First-principles data

formula & space group & case & functional & result \\
\hline
tetragonal SnCu$_4$Mg$_3$ & I4/mmm & - & DFT (PBEsol) & lowest optical phonon at the zone centre (negative if imaginary) 67.70 cm⁻¹ \\
orthorhombic CuCo$_5$Ni$_2$ & Cmmm & - & DFT (PBEsol) & lowest optical phonon at the zone centre (negative if imaginary) 120.0 cm⁻¹ \\
monoclinic ordered In$_{0.1}$Ga$_{0.1}$Al$_{0.8}$As$_{0.4}$P$_{0.6}$ & Pm & - & DFT (PBEsol) & lowest optical phonon at the zone centre (negative if imaginary) 49.25 cm⁻¹; onset of strong absorption (10 per μm) 2.756 eV; reflectance at 589 nm 32.37 %; refractive index at 589 nm 3.639; extinction coefficient at 589 nm 0.038; refractive index at 193 nm 1.168 \\
tetragonal In$_5$CuS$_4$Se$_4$ & P-42m & - & DFT (r2SCAN) & lowest optical phonon at the zone centre (negative if imaginary) 43.68 cm⁻¹ \\
triclinic C$_{10}$H$_{20}$N$_6$NiO$_8$S$_2$ & P-1 & under 0.5 GPa & r2SCAN+D3(BJ) & lowest optical phonon at the zone centre (negative if imaginary) 70.78 cm⁻¹ \\
rhombohedral As & - & - & rev-vdW-DF2 & lowest optical phonon at the zone centre (negative if imaginary) 170.5 cm⁻¹ \\
orthorhombic HgSrBaP$_2$ & Cmc2$_1$ & - & SevenNet-l3i5 (machine-learned potential) & lowest optical phonon at the zone centre (negative if imaginary) 43.93 cm⁻¹ \\
tetragonal Ga$_4$Zn$_3$PtSr$_2$ & P-4m2 & - & DFT (PBEsol) & lowest optical phonon at the zone centre (negative if imaginary) 30.97 cm⁻¹ \\
rhombohedral Y$_3$SbO$_6$ & R-3 & - & DFT (PBEsol) & lowest optical phonon at the zone centre (negative if imaginary) -126.3 cm⁻¹; mean electronic relative permittivity 5.008; long-wavelength refractive index (mean over directions) 2.238; birefringence (extraordinary less ordinary index) -0.051 \\
trigonal Co$_2$SrBa$_3$O$_9$ & P-3m1 & - & PET-OMat-S (machine-learned potential) & lowest optical phonon at the zone centre (negative if imaginary) -259.7 cm⁻¹ \\
trigonal CuEu$_2$H$_6$ & P-3m1 & - & MACE-MPA-0 (machine-learned potential) & lowest optical phonon at the zone centre (negative if imaginary) 117.5 cm⁻¹ \\
tetragonal ZnCu$_2$Ca$_2$O$_2$S$_2$ & I4/mmm & - & DFT (PBEsol) & lowest optical phonon at the zone centre (negative if imaginary) 66.96 cm⁻¹ \\
orthorhombic Pt$_2$Ta & Immm & - & PET-OMat-S (machine-learned potential) & lowest optical phonon at the zone centre (negative if imaginary) 99.58 cm⁻¹ \\
hexagonal CoB & P6$_3$/mmc & - & DFT (PBEsol) & lowest optical phonon at the zone centre (negative if imaginary) 280.9 cm⁻¹ \\
epsilon-FeSi & P2$_1$3 & under 12 GPa & PET-OMat-S (machine-learned potential) & lowest optical phonon at the zone centre (negative if imaginary) 221.3 cm⁻¹ \\
SrAl2O4 & P21/m & - & rigid-ion Morse (force field) & lowest optical phonon at the zone centre (negative if imaginary) 122.1 cm⁻¹ \\